{"formula": "In3Ga2P3As2", "sg": "#44", "xc": "DFT (PBEsol)", "lowest optical phonon at the zone centre (negative if imaginary) [cm⁻¹]": 41.81}
{"formula": "MnSe2", "sg": "#205", "case": "(001) face, 8.7 Å film", "xc": "r2SCAN meta-GGA", "remark": "not the ground state", "computed band gap [eV]": 0.00}